Computed values

* Sr2In2O5, slab model of the (100) surface, thickness: approx. 14 Å, indexing: ordered cell, substitution: Ba for outermost Sr: HISS theoretical minimum direct band gap 3.870 eV
* tetragonal Mg2Ge [P4/nmm], aluminum-for-magnesium substitution (Al_Mg) (12-fold site), on 1 of 16 sublattice sites: r²SCAN energy of substitution 0.28 eV